DFT results

K3Hg2PaSe6 in C2/m, no. 12 by r2SCAN+rVV10 -> V_zz at the Hg nucleus -48.8 ×10²¹ V/m², Hg quadrupolar asymmetry parameter η_Q 0.01, magnitude of the Hg quadrupole coupling constant 457 MHz, highest zero-field quadrupole resonance frequency of the Hg nuclei 228 MHz, V_zz at the Pa nucleus -27.7 ×10²¹ V/m², Pa quadrupolar asymmetry parameter η_Q 0.12
ullmannite-type BiIrSe by r2SCAN -> V_zz at the Ir nucleus -4.64 ×10²¹ V/m², Ir quadrupolar asymmetry parameter η_Q 0.00